Simulation summary

Ga6IrTeSe (space group P-62c); PBEsol; volume 19.6 Å³/atom
Rh8Ge (space group I4/mmm); PBEsol; volume 13.6 Å³/atom